[r²SCAN] europium germanide (Eu2Ge) (Pnma, #62): largest atomic moment = 6.87 μB, magnetisation = 1.84 T, size of the spin polarisation at Fermi level = 100 %, lead of parallel spins over the best other order = 18 meV per magnetic atom